Simulation summary

Within r2SCAN+rVV10 with HSE06 band edges, I4/m Hf5Te4(110) on R-3m KLaO2(10-14) (remark: this method failed a lab check: a barrier's change between two metals on one substrate) is found to have a Schottky barrier to the conduction band of 0.43 eV and a Schottky barrier to the valence band of 4.70 eV. Pm-3m Cu3Au(111) on R-3c CaCO3(0001) was studied in r2SCAN+rVV10 with HSE06 band edges (remark: this method failed a lab check: a barrier's change between two metals on one substrate), where its Schottky barrier to the conduction band equals 4.22 eV and its Schottky barrier to the valence band equals 2.91 eV. Within r2SCAN+rVV10, the Si(110)/InGaN$_{2}$(100) [wurtzite (11-20)] interface is found to have a W$_{sep}$ of 2.47 J m⁻², a closest atomic contact across the interface of 1.74 Å and an interface dipole Δ of 0.98 eV. the CoPt(100)/Ta$_{3}$N$_{5}$(001) interface was studied in r2SCAN+rVV10 (remark: this method failed a lab check: work of separation), where its W$_{sep}$ equals 2.76 J m⁻². Within r²SCAN, ZnS(110) contacted by Na is found to have an energy per unit interface area of -1.71 J m⁻². the trigonal SiO$_{2}$(10$\bar{1}$0)/RuAl(110) interface was studied in r2SCAN+rVV10 (remark: an idealized interface; this method failed its lab check), where its inverse interfacial capacitance density at fixed ionic positions equals -2.6 m²/F and its interface contribution to EOT (frozen ions) equals -0.9 Å. the ZnTiO$_{3}$(10$\bar{1}$4)/Ba$_{3}$SiO$_{5}$(112) interface was studied in r2SCAN+rVV10, where its W$_{sep}$ equals 0.77 J m⁻², its closest atomic contact across the interface equals 1.81 Å and its interface dipole Δ equals 1.73 eV. Experimentally, the interface of Ge with ZnSe has a valence band offset of 1.52 eV (Ge's edge is the higher) and a conduction band offset of 0.51 eV (in size, average value, amorphous and crystalline Ge, photoemission). Within r2SCAN+rVV10 with HSE06 band edges, F-43m ZnSe(110) on Fd-3m Ge(110), fit 2 (remark: this method missed its lab check) is found to have a valence band offset E$_{v}$(film) − E$_{v}$(substrate) of -1.60 eV and a conduction band offset E$_{c}$(film) − E$_{c}$(substrate) of 0.07 eV. Within r2SCAN+rVV10, the NiFe$_{2}$O$_{4}$(100) [spinel (110)]/GaAs(110) interface is found to have a W$_{sep}$ of 1.42 J m⁻², a closest atomic contact across the interface of 1.93 Å and an interface dipole Δ of 0.23 eV. the Y$_{2}$Si$_{2}$O$_{7}$(111) (thortveitite type)/Ru(0001) interface was studied in r2SCAN+rVV10, where its interface distance d$_{int}$ equals 1.82 Å. the TiSi-terminated Ti$_{5}$Si$_{3}$(10$\bar{1}$1) (Mn5Si3 type)/Pd(001) interface was studied in r2SCAN+rVV10, where its interface distance d$_{int}$ equals 0.95 Å. amorphous SiO$_{2}$/largely crystalline HfO$_{2}$ with an oxide layer whose cations are 75% Sr and 25% Ge was studied in r²SCAN (remark: a learned potential made the glass), where its threshold voltage shift equals -0.923 V, its thickness increment Δt equals 2.516 Å and its energy per cation with respect to the bulk crystalline oxide equals -0.871 eV. Within r2SCAN+rVV10 with HSE06 band edges, Fd-3m Si(100) on I41/amd NbBO4(110) is found to have a valence band offset E$_{v}$(film) − E$_{v}$(substrate) of 3.31 eV and a conduction band offset E$_{c}$(film) − E$_{c}$(substrate) of 0.12 eV. Pm-3m YB6(110) on R-3m CaGa2As2(11-20) was studied in r2SCAN+rVV10 (remark: this method failed a lab check: work of separation), where its W$_{sep}$ equals 1.72 J m⁻². Within r2SCAN+rVV10, the TiSi$_{2}$(010) (Fddd)/Bi$_{2}$O$_{3}$(10$\bar{1}$) interface is found to have a closest atomic contact across the interface of 1.63 Å and an interface dipole Δ of 1.10 eV. Within r2SCAN+rVV10, the NbC(100)/tetragonal MoO$_{2}$(001) interface is found to have a W$_{sep}$ of 1.59 J m⁻², a closest atomic contact across the interface of 1.97 Å and a Φ(film) − Φ(substrate) of -0.81 eV. a crystalline W$_{3}$Mo/a-HfO$_{2}$ stack, with 2 O/nm² at the interface was studied in r²SCAN (remark: a learned potential made the glass), where its vacuum WF of the gate electrode with the dielectric removed equals 5.074 eV and its work of separation with slabs frozen at the interface geometry equals 2.981 J m⁻². the Sc-terminated ScB$_{2}$(11$\bar{2}$1) (aluminium diboride type)/Ca(111) interface was studied in r2SCAN+rVV10, where its W$_{sep}$ equals 1.48 J m⁻², its work of adhesion (capped at twice the metal surface energy) equals 1.12 J m⁻², its contact angle θ equals 0 ° and its interface distance d$_{int}$ equals 2.10 Å. Within HSE06 + spin-orbit coupling, the MgSe–In$_{0.125}$Al$_{0.875}$As$_{0.8125}$Sb$_{0.1875}$ heterointerface on a (110) InP substrate is found to have a valence band offset E$_{v}$(first layer) − E$_{v}$(second layer) of -1.849 eV, a calculated band gap E$_{g}$ of the first layer of 3.533 eV and a calculated band gap E$_{g}$ of the second layer of 1.712 eV. Within a dielectric-dependent hybrid + spin-orbit coupling, the KTaO$_{3}$–Ba$_{0.5}$Ca$_{0.5}$SnO$_{3}$ heterointerface on a (001) SrZr$_{0.5}$Sn$_{0.5}$O$_{3}$ substrate is found to have a valence band offset E$_{v}$(first layer) − E$_{v}$(second layer) of 0.548 eV, a calculated band gap E$_{g}$ of the first layer of 3.592 eV and a calculated band gap E$_{g}$ of the second layer of 3.885 eV. the LiTa$_{3}$O$_{8}$(110)/BaZrO$_{3}$(110) heterojunction was studied in r2SCAN+rVV10 with HSE06 band edges, where its valence band offset E$_{v}$(film) − E$_{v}$(substrate) equals -0.62 eV and its conduction band offset E$_{c}$(film) − E$_{c}$(substrate) equals -0.40 eV. Within r²SCAN, Ge(111) contacted by ScGa is found to have an energy per unit interface area of 0.35 J m⁻². Within r²SCAN, a-PrScO$_{3}$ on top of GaN (remark: a learned potential made the glass) is found to have an insulator density of 5.162 g cm⁻³ and a high-frequency dielectric constant of the insulator of 4.100. Within r2SCAN+rVV10, the AlInAs$_{2}$(001) [zincblende (100)]/Si(100) interface is found to have a closest atomic contact across the interface of 2.45 Å and an interface dipole Δ of -0.67 eV. Within r²SCAN, Al3Sb on amorphous HfO2 (remark: a learned potential made the glass) is found to have a vacuum WF of the gate electrode with the dielectric removed of 4.261 eV and a work of separation with slabs frozen at the interface geometry of 1.958 J m⁻². Within r2SCAN+rVV10, Tl(0001) on CaCO3(10−14) (calcite structure) is found to have an interface distance d$_{int}$ of 2.83 Å. P in place of Si at the interface of C54-TiSi2(311) on Si(111) (1.3×10¹⁴ per cm²) was studied in r²SCAN (remark: an idealized interface; this method failed its lab check), where its ΔSBH for electrons (doped − undoped) equals -0.05 eV. Within r2SCAN+rVV10 with HSE06 band edges, Pnma LaBO3(101) on Cmc21 Si2N2O(110) is found to have a valence band offset E$_{v}$(film) − E$_{v}$(substrate) of -1.62 eV and a conduction band offset E$_{c}$(film) − E$_{c}$(substrate) of -1.54 eV. Measurements on the interface of AlSb with InAs find a conduction band offset of 1.35 eV (AlSb's edge is the higher, InAs Gamma minimum to AlSb X minima). Measurements on the interface of InAs with AlSb find a valence band offset of 0.11 eV (AlSb's edge is the higher, 300 K). the InAs(111)A/AlSb(111)B heterojunction, fit 3 was studied in r2SCAN+rVV10 (remark: not checked against measurements), where its valence band offset E$_{v}$(film) − E$_{v}$(substrate) equals -0.21 eV and its conduction band offset E$_{c}$(film) − E$_{c}$(substrate) equals -1.43 eV. Within r2SCAN+rVV10, the TiSi(110)/Pd$_{3}$Sn(100) interface is found to have a W$_{sep}$ of 3.49 J m⁻², a closest atomic contact across the interface of 2.26 Å and a Φ(film) − Φ(substrate) of -0.92 eV. gallium replacing silicon at the interface between WSi$_{2}$(110) and Si(111) (impurity sheet density 1.95×10¹⁴ cm⁻²) was studied in HSE (remark: a nearly equal site gives another shift; an idealized interface; the same calculation in r2SCAN failed its lab check), where its ΔSBH for electrons (doped − undoped) equals 0.35 eV. Within r²SCAN, GaN(10$\bar{1}$0) contacted by Pt$_{3}$Si is found to have an energy per unit interface area of 0.84 J m⁻².